Simulation summary

| formula | symmetry | functional | calculated density [g/cm³] | energy above the convex hull of competing phases [meV per atom] | energy of cohesion [eV/atom] | density of states at the Fermi level [per eV per atom] |
|---|---|---|---|---|---|---|
| Zr3Ge | P42/n | r2SCAN+rVV10 | 6.87 | 11 | 6.11 | 0.99 |